Formula & System & Theory & Remark & Result \\
\hline
interstitially incorporated Ge in amorphous Ni60Nb40 & relaxed from the largest voids, mean over sites & PBEsol on r²SCAN geometries & not checked against measurements; a learned potential made the glass & solution energy (against bulk Ge) -0.39 eV; solution energy at the easiest hop's saddle (against bulk Ge) 0.90 eV \\
post-reaction complex of the ligand exchange RhH2Cl + SiH4 → RhH3 + SiH3Cl in the gas phase & singlet & r²SCAN-D4//ωB97X-D3(BJ) & not checked against measurements & enthalpy at 298 K relative to the separated reactants -171.9 kJ/mol \\
the reaction AlF* + H* → Al* + HF* on Al-terminated Ni2Al3(10-11) & - & harmonic transition-state theory on optB88-vdW//rev-vdW-DF2 & the same calculation in rev-vdW-DF2 missed its lab check on barriers; a lower path, on which other bonds change too, may exist & log10 of the forward rate constant in s⁻¹ (200 °C, per site at unit coverages) -15.4; log10 of the forward rate constant in s⁻¹ (300 °C, per site at unit coverages) -10.5; log10 of the forward rate constant in s⁻¹ (400 °C, per site at unit coverages) -7.0; log10 of the backward rate constant in s⁻¹ (300 °C, per site at unit coverages) 7.9 \\
a shorted capacitor of polar (Pca21) Hf0.5Zr0.5O2 (001) between Ti-ended TiN(111) electrodes & 8 cation planes thick, ordered alloy, rock-salt TiN strained to fit the film, abrupt single-domain model, polarization counted from cubic fluorite, with V in place of all the outermost cations and 1/2 O added for each outermost cation at its top interface, polarized away from the top interface, at the interface that the polarization points toward & r²SCAN+rVV10 & not checked against measurements; some inner layers became distorted; the film reconstructed here & areal density of contacts from the film's O to the electrode's Ti 22.7 per nm²; shortest length of contacts from the film's O to the electrode's Ti 2.08 Å; mean length of contacts from the film's O to the electrode's Ti 2.18 Å; areal density of contacts from the film's Hf to the electrode's Ti 11.4 per nm²; shortest length of contacts from the film's Hf to the electrode's Ti 2.88 Å; mean length of contacts from the film's Hf to the electrode's Ti 3.21 Å \\
amorphous InGaZnO_x (In/Ga/Zn molar ratio 3/2/1) & O atom (bonded to 1 In and 2 Ga; to 2 In and 2 Ga without the defect; 2.60 Å from the defect) at an O vacancy holding two H (charge 0; as two H on metals; the missing O was bonded to 1 In, 1 Ga and 1 Zn; nearest metals Ga at 1.8 Å, Zn at 1.9 Å, In at 2.2 Å, Ga at 3.2 Å and Ga at 3.5 Å) & DFT (r2SCAN) & not checked against measurements; a learned potential made the glass; with the core hole its sign may differ & initial-state O 1s binding-energy shift (relative to its element's mean in the defect-free film) -0.12 eV; initial-state O 1s binding-energy shift (relative to the same atom without the defect) -0.11 eV \\
bond-breaking step MoOF4* → MoOF3* + fluorine adatom on molybdenum (110) with a preadsorbed C2H5 density of 3.6 nm⁻² & 1.12 nm² cell & harmonic transition-state theory on optB88-vdW//rev-vdW-DF2 & the same calculation in rev-vdW-DF2 missed its lab check on clean surfaces' barriers; the barrier may be too high, as the path starts above the reactants' lowest state; may be too fast, as any rise to the separated fragments isn't counted & log10 of the reaction probability per collision from the gas (300 °C, if the layer doesn't block it) 0.0 \\
AlCl3I* → AlCl3* + I* step on the (101) face of Al/Cu-terminated θ-CuAl2 & - & rev-vdW-DF2 & this method missed its lab check & activation barrier from the adsorbed reactant 0.00 eV \\
isolated Co adatom on Cu(100) whose top layer contains Sb at a fraction of 1/4 & - & r²SCAN+rVV10 & the adatom is metastable, as it's lower once it enters or rearranges the surface; the added element's arrangement is assumed & distance to the nearest Cu atom (at its lowest site) 2.37 Å; height above the clean surface's outermost atom (at its lowest site) 1.11 Å; Bader charge (at its lowest site) 0.20 e; magnitude of its Hirshfeld spin moment (at its lowest site) 2.06 μB \\
bare TiN (100) substrate & intact adsorbed CF, coverage 0.86 per nm² & r²SCAN on r²SCAN+rVV10 geometries & at best metastable, as a reacted form is lower & work function with the adsorbate 3.27 eV \\
bare amorphous InGaZnO4 & etch step NF3(g) → F (on 2 Zn) + NF2 (on 1 O) (NF3 breaking its N-F bond), 1.16 nm² cell & r²SCAN+rVV10 & not checked against measurements; one patch of a glass that a learned potential made & activation barrier (from the adsorbed state) 0.24 eV; transition-state energy (relative to the separated reactants) -0.26 eV; reverse barrier 1.72 eV; overall barrier (largest rise from any state to a later one) 0.24 eV \\
pristine Al(111) & ordered monolayer of the thiol C8H18S (R-SH → RS* + ½ H2, R = octyl) & r²SCAN+rVV10 on rev-vdW-DF2 geometries & not checked against measurements; a thicker slab binds a little more weakly; a small difference, which magnifies errors & reaction energy per added molecule (on going from 3.63 to 4.15 per nm², negative if favourable) -1.0 eV; reaction energy per added molecule (on going from 4.15 to 4.84 per nm², negative if favourable) -1.4 eV \\
Si(110), with one H on each top Si atom & O atom (in CH3O2; bonded to C, and to Si of the surface) of reacted HCOOH (turned into CH3O2 (with H from the slab, on Si)), coverage 0.80 per nm² & PBEsol ΔSCF on r²SCAN+rVV10 geometries & other products may be lower & core-level O 1s binding energy (from the vacuum level of the adsorbate-free surface, calibrated to one measured line) 536.48 eV \\